| compound | space group | method | result |
|---|---|---|---|
| K2GeSe3 | P-1 | Boltzmann equation in the hybrid HSE06 | share of the lattice thermal conductivity that is tunnelling between modes at 300 K by the Boltzmann equation in HSE06 32.48 %; ratio of the best direction's lattice thermal conductivity to the worst's at 300 K by the Boltzmann equation in HSE06 1.57; lattice thermal conductivity in its worst direction at 300 K by the Boltzmann equation in HSE06 0.32 W/(m K); mean width of the phonons, as a share of their frequency, at 300 K by the Boltzmann equation in HSE06 7.71 %; mean lattice thermal conductivity in HSE06 at 300 K 0.414 W/(m K) |
| OsAl3 | P4_2/mnm | Boltzmann equation in the hybrid HSE06 | share of the lattice thermal conductivity that is tunnelling between modes at 300 K by the Boltzmann equation in HSE06 1.68 %; ratio of the best direction's lattice thermal conductivity to the worst's at 300 K by the Boltzmann equation in HSE06 1.31; lattice thermal conductivity in its worst direction at 300 K by the Boltzmann equation in HSE06 9.35 W/(m K); mean width of the phonons, as a share of their frequency, at 300 K by the Boltzmann equation in HSE06 1.05 %; mean lattice thermal conductivity in HSE06 at 300 K 11.29 W/(m K) |
| LuInO3 | R-3 | Boltzmann equation in the hybrid HSE06 | share of the lattice thermal conductivity that is tunnelling between modes at 300 K by the Boltzmann equation in HSE06 2.63 %; ratio of the best direction's lattice thermal conductivity to the worst's at 300 K by the Boltzmann equation in HSE06 1.01; lattice thermal conductivity in HSE06 at 300 K in the worst direction 11.0 W/(m K); mean width of the phonons, as a share of their frequency, at 300 K by the Boltzmann equation in HSE06 2.06 %; mean lattice thermal conductivity at 300 K by the Boltzmann equation in HSE06 11.06 W/(m K) |
| MgMn5O8 | I-4m2 | Boltzmann equation in the hybrid HSE06 | share of the lattice thermal conductivity that is tunnelling between modes at 300 K by the Boltzmann equation in HSE06 4.07 %; mean width of the phonons, as a share of their frequency, in HSE06 at 300 K 1.5 % |